Simulation summary

Within r²SCAN, Zr4CuGe (P4/mcc) is found to have a real permittivity ε′ at 633 nm of -2.2 and an absorptive part ε2 of the complex permittivity for 633 nm light of 19.

Mg5Au4 (No. 193) was studied in r²SCAN, where its ħω_p equals 5.83 eV, its rms electron group velocity at EF equals 9.58 ×10⁵ m/s, its λ × ρ0 equals 14.5 ×10⁻¹⁶ Ω m², its plasma frequency along the direction where it is lowest equals 5.58 eV, its highest plasma frequency ωp in any direction equals 6.31 eV and its resistivity scaling figure of merit ρλ for the best axis equals 11.9 ×10⁻¹⁶ Ω m².

Within r²SCAN, LaCo2Ni3 (No. 65) is found to have a lanthanum site moment of -0.16 μ_B and a cobalt site moment of 1.87 μ_B.

Within r2SCAN+U, Fe2TeO6 (P42/mnm) is found to have a bulk modulus of 203 GPa.

WMnAs2 (Pmn21) was studied in r²SCAN, where its ħω_p equals 1.84 eV, its rms electron group velocity at EF equals 2.87 ×10⁵ m/s, its λ × ρ0 equals 43.9 ×10⁻¹⁶ Ω m², its plasma frequency along the direction where it is lowest equals 1.75 eV, its highest plasma frequency ωp in any direction equals 1.95 eV and its resistivity scaling figure of merit ρλ for the best axis equals 40.6 ×10⁻¹⁶ Ω m².

Y12SnSi4S28 (No. 1) was studied in r²SCAN, where its formation energy relative to the convex hull equals 5 meV atom⁻¹, its cohesive energy equals 5.26 eV per atom, its mass per unit volume equals 3.79 g/cm^3 and its ΔEf with SOC equals -1.839 eV per atom.

Within r²SCAN, Ti5VCo6 (No. 71) is found to have a rigidity modulus of 87.7 GPa, a Young modulus of 224 GPa, a negative ratio of transverse to axial strain of 0.28, a mass per unit volume of 6.79 g/cm^3, a bulk modulus of elasticity of 167 GPa and a universal anisotropy of 0.02.

Y3Mg3ZnAl2 (No. 189) was studied in r²SCAN (remark: metallic, and in good metals electrons carry most of the heat), where its Pugh's ratio B/G equals 1.85, its longitudinal speed of sound equals 5.30 km/s, its shear wave velocity equals 2.97 km/s, its average acoustic velocity equals 3.30 km/s, its characteristic Debye temperature Θ equals 345 K and its amorphous limit of the lattice thermal conductivity equals 0.77 W m⁻¹ K⁻¹.

Within r2SCAN shifted to the HSE06 gap, Ba2CuO2F (R-3m) is found to have an energy at which direct absorption first reaches 1 per micrometre of 3.91 eV, a theoretical absorption threshold measured from the band-gap energy of 0.06 eV, an energy at which direct absorption first reaches 10 per micrometre of 4.14 eV, a direct absorption coefficient at 589 nm of 0.00 per μm and a theoretical maximum power conversion efficiency of a 0.5 μm thick solar cell from direct absorption of 0.1 %.

Within r2SCAN+rVV10, Cs3CeY2Se6 (No. 12) is found to have a theoretical minimum direct band gap of 0.80 eV.

TlBiGeS3 (No. 11) was studied in r2SCAN+rVV10, where its ΔEf equals -0.37 eV per atom.

Within r2SCAN+rVV10, C20H10N4O4 (No. 64) is found to have an energy spacing of the two uppermost valence bands of 0.00 eV.